Calculated properties

K2Au2ZrTe4 (C222) was studied in PBEsol, where its reciprocal of the direction-averaged inverse hole effective mass equals 0.584 m_0, its arithmetic mean of the Voigt and Reuss shear moduli equals 10.72 GPa, its Hill-averaged Young's modulus equals 28.40 GPa, its Γ-point frequency of the computational cell's topmost phonon branch equals 228.9 cm-1, its Poisson's ratio (Hill) equals 0.324 and its longitudinal sound speed in the polycrystalline material equals 2.557 km/s.
Within BLYP+U, ZnAgCuBr4 (P222, no. 16) is found to have a reciprocal of the direction-averaged inverse hole effective mass of 1.017 m_0 and a mixing energy relative to Cu2ZnBr4 and Ag2ZnBr4 in the P-42m structure of 2.032 meV/atom.
Bi2Sb6Te9S3 (Pm, no. 6) was studied in r2SCAN, where its reciprocal of the direction-averaged inverse hole effective mass equals 0.345 m_0.
AuAgFr2Cl6 (I4/mmm, no. 139) was studied in r2SCAN+rVV10, where its reciprocal of the direction-averaged inverse hole effective mass equals 0.576 m_0.
Within r2SCAN+D3(BJ), a sheet of Hf2ZrSn2S10 (Cm) (1 layer) is found to have a reciprocal of the direction-averaged inverse hole effective mass of 0.398 m_0.
Within BLYP, NaLiS2 (I-4m2) (remark: doubtful) is found to have a reciprocal of the direction-averaged inverse hole effective mass of 0.950 m_0.
A sheet of SnZnSSe (P3m1) (2 layers) was studied in r2SCAN+rVV10, where its reciprocal of the direction-averaged inverse hole effective mass equals 2.171 m_0.
Within r2SCAN, SnCaN2 (R-3m, no. 166) (remark: doubtful) is found to have a reciprocal of the direction-averaged inverse hole effective mass of 0.551 m_0.
Within r2SCAN+SOC, Cd4ZnTe5 (Cm) is found to have a reciprocal of the direction-averaged inverse hole effective mass of 0.190 m_0.
BeSe (beryllium selenide) (P-3m1, no. 164) was studied in LDA, where its reciprocal of the direction-averaged inverse hole effective mass equals 0.453 m_0.
TeP2O6Cl2 (P-3, no. 147) was studied in LDA, where its reciprocal of the direction-averaged inverse hole effective mass equals 2.891 m_0.
PbGeGa2F10 (C2) was studied in HLE17 (remark: doubtful), where its reciprocal of the direction-averaged inverse hole effective mass equals 5.924 m_0.
ZnAg2GeSe4 (C2, no. 5) was studied in r2SCAN, where its reciprocal of the direction-averaged inverse hole effective mass equals 0.227 m_0.
NbRb3SeSTe2 (Cm, no. 8) was studied in PBEsol, where its reciprocal of the direction-averaged inverse hole effective mass equals 0.916 m_0, its arithmetic mean of the Voigt and Reuss shear moduli equals 4.26 GPa, its Hill-averaged Young's modulus equals 11.57 GPa, its Γ-point frequency of the computational cell's topmost phonon branch equals 442.6 cm-1, its mixing energy relative to Rb3NbSe2Te2 and Rb3NbS2Te2 in the Fmm2 structure equals -0.906 meV/atom and its Poisson's ratio (Hill) equals 0.357.
Ba2Se3S (P1, no. 1) was studied in PBEsol, where its reciprocal of the direction-averaged inverse hole effective mass equals 1.117 m_0, its arithmetic mean of the Voigt and Reuss shear moduli equals 12.93 GPa, its Hill-averaged Young's modulus equals 34.71 GPa, its Γ-point frequency of the computational cell's topmost phonon branch equals 333.1 cm-1, its mixing energy relative to BaS2 and BaSe2 in the C2/c structure equals 11.50 meV/atom and its Poisson's ratio (Hill) equals 0.342.
Within SCAN, Pd2SiGeSe6 (Cm, no. 8) is found to have a reciprocal of the direction-averaged inverse hole effective mass of 1.288 m_0 and a median ħω of optical transitions of 3.825 eV.
CaBaP2 (P-6m2, no. 187) was studied in PBEsol (remark: doubtful: the gap is so narrow that the bands may be inverted), where its reciprocal of the direction-averaged inverse hole effective mass equals 0.675 m_0.
Ca2PbSrBa4Se6S2 (P1, no. 1) was studied in HSE06 (remark: doubtful), where its reciprocal of the direction-averaged inverse hole effective mass equals 0.694 m_0.
MgZrO3 (magnesium zirconate) (Pnma, no. 62) was studied in optPBE-vdW, where its reciprocal of the direction-averaged inverse hole effective mass equals 0.897 m_0.
In3Al5Hg2Sb8Te2 (Pm, no. 6) was studied in N12, where its reciprocal of the direction-averaged inverse hole effective mass equals 0.081 m_0 and its mixing energy relative to HgIn4Sb4Te and HgAl4Sb4Te in the R3m structure equals 7.699 meV/atom.
SrCdAsI (R-3m) was studied in r2SCAN+D3(BJ), where its reciprocal of the direction-averaged inverse hole effective mass equals 0.338 m_0.
Within r2SCAN, GaIn3Sr2O8 (R-3m, no. 166) (remark: doubtful) is found to have a reciprocal of the direction-averaged inverse hole effective mass of 1.951 m_0.
Within rVV10, Sb2S3 (antimony trisulfide) (P21/m, no. 11) is found to have a reciprocal of the direction-averaged inverse hole effective mass of 0.578 m_0.
Within PBEsol+D3(BJ), AuRb3K2O2Te (Pmm2, no. 25) is found to have a reciprocal of the direction-averaged inverse hole effective mass of 1.692 m_0 and a mixing energy relative to K5AuO2Te and Rb5AuO2Te in the P4/mmm structure of 7.655 meV/atom.